## zinc-blende CdTe(110) slab
band alignment (HSE06, as a correction to r²SCAN+rVV10) results
lower of the electron and hole barrier heights from silicon calculated with HSE06: 0.18 eV
HSE06 hole injection barrier from silicon at the most stable surface: 0.26 eV
electron barrier height Φ_e from Si at the most stable surface calculated with HSE06: 0.18 eV